{"formula": "reaction Ru(tmm)(CO)3(g) + 11 H2O(g) → Ru(s) + 7 CO2(g) + 14 H2(g)", "case": "tmm: trimethylenemethane", "xc": "optB88-vdW//rev-vdW-DF2", "remark": "this method missed its lab check, putting depositions too far uphill", "reaction energy from total electronic energies [eV]": 3.16, "free energy of reaction, ΔG_r, at 200 °C and a partial pressure of 1 bar for each gas [eV]": -3.69, "free energy of reaction, ΔG_r, at 300 °C and a partial pressure of 1 bar for each gas [eV]": -4.61, "free energy of reaction, ΔG_r, at 400 °C and a partial pressure of 1 bar for each gas [eV]": -5.57}
{"formula": "reaction Ni(EtCp)2(g) + 3 Al(N(CH3)2)3(g) → NiAl3(s) + 23/2 C2H2(g) + 9 HCN(g) + 20 H2(g)", "xc": "r²SCAN+rVV10//rev-vdW-DF2", "remark": "this method missed its lab check, putting depositions too far uphill", "reaction energy from total electronic energies [eV]": 53.32, "free energy of reaction, ΔG_r, at 200 °C and a partial pressure of 1 bar for each gas [eV]": 22.50, "free energy of reaction, ΔG_r, at 300 °C and a partial pressure of 1 bar for each gas [eV]": 17.29, "free energy of reaction, ΔG_r, at 400 °C and a partial pressure of 1 bar for each gas [eV]": 12.04}
{"formula": "ZrSi₂ deposition via ZrI₄(g) + 2 SiHCl₃(g) + 4 H₂(g) → ZrSi₂(s) + 6 HCl(g) + 4 HI(g)", "xc": "optB88-vdW//rev-vdW-DF2", "remark": "this method missed its lab check, putting depositions too far uphill", "reaction energy from total electronic energies [eV]": 8.20, "free energy of reaction, ΔG_r, at 200 °C and a partial pressure of 1 bar for each gas [eV]": 6.09, "free energy of reaction, ΔG_r, at 300 °C and a partial pressure of 1 bar for each gas [eV]": 5.68, "free energy of reaction, ΔG_r, at 400 °C and a partial pressure of 1 bar for each gas [eV]": 5.27}
{"formula": "the reaction 2 Ru(Me-amd)2(CO)2(g) + 6 SiH3Cl(g) → Ru2Si3(s) + 4 CH3NCCH2(g) + 3 SiCl2(g) + 4 HCN(g) + 4 CO(g) + 15 H2(g)", "case": "Me-amd: N,N'-dimethylacetamidinate", "xc": "rev-vdW-DF2", "remark": "this method missed its lab check, putting depositions too far uphill", "reaction energy from total electronic energies [eV]": 18.32, "free energy of reaction, ΔG_r, at 200 °C and a partial pressure of 1 bar for each gas [eV]": 1.34, "free energy of reaction, ΔG_r, at 300 °C and a partial pressure of 1 bar for each gas [eV]": -1.64, "free energy of reaction, ΔG_r, at 400 °C and a partial pressure of 1 bar for each gas [eV]": -4.65}
{"formula": "reaction TaCp(CO)4(g) + 2 SiH4(g) → TaSi2(s) + 5/2 C2H4(g) + 4 CO(g) + 3/2 H2(g)", "xc": "optB88-vdW//rev-vdW-DF2", "remark": "this method missed its lab check, putting depositions too far uphill", "reaction energy from total electronic energies [eV]": 2.43, "free energy of reaction, ΔG_r, at 200 °C and a partial pressure of 1 bar for each gas [eV]": -0.97, "free energy of reaction, ΔG_r, at 300 °C and a partial pressure of 1 bar for each gas [eV]": -1.68, "free energy of reaction, ΔG_r, at 400 °C and a partial pressure of 1 bar for each gas [eV]": -2.38}
{"formula": "reaction 3 MoO2Br2(g) + 8 HCOOH(g) → Mo(s) + 2 MoOBr3(g) + 8 CO2(g) + 4 H2(g) + 4 H2O(g)", "xc": "rev-vdW-DF2", "remark": "this method missed its lab check, putting depositions too far uphill", "reaction energy from total electronic energies [eV]": 0.64, "free energy of reaction, ΔG_r, at 200 °C and a partial pressure of 1 bar for each gas [eV]": -4.22, "free energy of reaction, ΔG_r, at 300 °C and a partial pressure of 1 bar for each gas [eV]": -5.07, "free energy of reaction, ΔG_r, at 400 °C and a partial pressure of 1 bar for each gas [eV]": -5.94}
{"formula": "reaction Rh(EtCp)(chd)(g) + 2 chd(g) → Rh(s) + 3 C6H6(g) + 7/2 C2H2(g) + 4 H2(g)", "case": "chd: 1,3-cyclohexadiene", "xc": "rev-vdW-DF2", "remark": "this method missed its lab check, putting depositions too far uphill", "reaction energy from total electronic energies [eV]": 8.03, "free energy of reaction, ΔG_r, at 200 °C and a partial pressure of 1 bar for each gas [eV]": 1.78, "free energy of reaction, ΔG_r, at 300 °C and a partial pressure of 1 bar for each gas [eV]": 0.72, "free energy of reaction, ΔG_r, at 400 °C and a partial pressure of 1 bar for each gas [eV]": -0.36}
{"formula": "reaction Co(CH2CHCH2)(CO)3(g) + 1/2 H2(g) → Co(s) + CH3CHCH2(g) + 3 CO(g)", "xc": "RPBE//rev-vdW-DF2", "remark": "this method missed its lab check, putting depositions too far uphill", "reaction energy from total electronic energies [eV]": 1.57, "free energy of reaction, ΔG_r, at 200 °C and a partial pressure of 1 bar for each gas [eV]": -0.34, "free energy of reaction, ΔG_r, at 300 °C and a partial pressure of 1 bar for each gas [eV]": -0.72, "free energy of reaction, ΔG_r, at 400 °C and a partial pressure of 1 bar for each gas [eV]": -1.09}
{"formula": "overall reaction Mo(PF₃)₆(g) + 4 Si₂Cl₆(g) = MoSi₂(s) + 6 SiCl₄(g) + 6 PF₃(g)", "xc": "RPBE//rev-vdW-DF2", "remark": "this method missed its lab check, putting depositions too far uphill", "reaction energy from total electronic energies [eV]": 0.00, "free energy of reaction, ΔG_r, at 200 °C and a partial pressure of 1 bar for each gas [eV]": -5.48, "free energy of reaction, ΔG_r, at 300 °C and a partial pressure of 1 bar for each gas [eV]": -6.50, "free energy of reaction, ΔG_r, at 400 °C and a partial pressure of 1 bar for each gas [eV]": -7.49}
{"formula": "reaction Zr(N(CH3)2)4(g) + 3 Al(CH3)3(g) → ZrAl3(s) + 4 CH3NCH2(g) + 5/2 C2H6(g) + 4 CH4(g)", "xc": "r²SCAN+rVV10//rev-vdW-DF2", "remark": "this method missed its lab check, putting depositions too far uphill", "reaction energy from total electronic energies [eV]": 0.53, "free energy of reaction, ΔG_r, at 200 °C and a partial pressure of 1 bar for each gas [eV]": -2.77, "free energy of reaction, ΔG_r, at 300 °C and a partial pressure of 1 bar for each gas [eV]": -3.43, "free energy of reaction, ΔG_r, at 400 °C and a partial pressure of 1 bar for each gas [eV]": -4.07}
{"formula": "reaction 1/2 [Al(N(CH3)2)3]2(g) + 1/4 [CuCl]4(g) → Cu(s) + Al(N(CH3)2)2Cl(g) + CH3NCH2(g) + 1/2 H2(g)", "xc": "RPBE//rev-vdW-DF2", "remark": "this method missed its lab check, putting depositions too far uphill", "reaction energy from total electronic energies [eV]": 0.56, "free energy of reaction, ΔG_r, at 200 °C and a partial pressure of 1 bar for each gas [eV]": -1.03, "free energy of reaction, ΔG_r, at 300 °C and a partial pressure of 1 bar for each gas [eV]": -1.32, "free energy of reaction, ΔG_r, at 400 °C and a partial pressure of 1 bar for each gas [eV]": -1.60}
{"formula": "reaction Ru(acac)3(g) + Al(CH3)3(g) → RuAl(s) + Hacac(g) + 2 CH3CCC(CH3)O(g) + 3/2 HCHO(g) + 3/2 CH4(g) + 1/2 H2O(g)", "case": "Hacac: acetylacetone (enol), acac: acetylacetonate", "xc": "r²SCAN+rVV10//rev-vdW-DF2", "remark": "this method missed its lab check, putting depositions too far uphill", "reaction energy from total electronic energies [eV]": 4.05, "free energy of reaction, ΔG_r, at 200 °C and a partial pressure of 1 bar for each gas [eV]": 0.23, "free energy of reaction, ΔG_r, at 300 °C and a partial pressure of 1 bar for each gas [eV]": -0.50, "free energy of reaction, ΔG_r, at 400 °C and a partial pressure of 1 bar for each gas [eV]": -1.22}